Q: What does r²SCAN+rVV10 give for rearranged fluorinated wurtzite ZnO(10$\bar{1}$0) with surface F, after 2.2 O/nm² are each replaced by 2 F (1.34 nm² cell) (remark: a rebuilt layer, which a real surface needn't reach)?
A: The E$_{vac}$(modified) − E$_{vac}$(unmodified), each relative to the potential deep in the slab is 0.13 eV.

Q: What does rev-vdW-DF2//r²SCAN+rVV10 give for Si(110) with a full top-site H termination (one H per top Si atom) after adsorbing 3.2 H per nm² (1.25 nm² cell) (remark: a rebuilt layer, which a real surface needn't reach; r2SCAN+rVV10 missed its lab check on level shifts)?
A: The E$_{vac}$(modified) − E$_{vac}$(unmodified), each relative to the potential deep in the slab is 0.04 eV.

Task: estimate the RPBE//r²SCAN+rVV10 result for monoclinic HfO$_2$ ($\bar{1}$11), hydroxylated to 2.3 terminal and 2.3 bridging OH per nm², with 0.8 HF adsorbed per nm² (1.31 nm² cell).
Answer: E$_{vac}$(modified) − E$_{vac}$(unmodified), each relative to the potential deep in the slab 0.00 eV

Q: What does rev-vdW-DF2//r²SCAN+rVV10 give for a rearranged form of amorphous SiO2 with OH, after adsorbing 2.8 HF per nm² (1.45 nm² cell) (remark: a rebuilt layer, which a real surface needn't reach; one patch of a glass that a learned potential made)?
A: The E$_{vac}$(modified) − E$_{vac}$(unmodified), each relative to the potential deep in the slab is 0.69 eV.

Task: estimate the RPBE//r²SCAN+rVV10 result for β-Si$_3$N$_4$(0001) with 6.0 OH and 6.0 NH per nm², after replacing 4.0 OH per nm² by Cl (1.50 nm² cell) (remark: the starting surface has a lower form).
Answer: E$_{vac}$(modified) − E$_{vac}$(unmodified), each relative to the potential deep in the slab -0.12 eV

Q: What does r²SCAN+rVV10 give for an initially bare α-Al$_2$O$_3$(0001) slab carrying 5.1 adsorbed HF per nm² (1.37 nm² cell) (remark: a rebuilt layer, which a real surface needn't reach)?
A: The E$_{vac}$(modified) − E$_{vac}$(unmodified), each relative to the potential deep in the slab is 1.79 eV.

Q: What does rev-vdW-DF2//r²SCAN+rVV10 give for initially bare rutile TiO2(110), after adsorbing 1.7 HF per nm² (1.15 nm² cell) (remark: a rebuilt layer, which a real surface needn't reach; sensitive to the slab's thickness)?
A: The E$_{vac}$(modified) − E$_{vac}$(unmodified), each relative to the potential deep in the slab is 0.02 eV.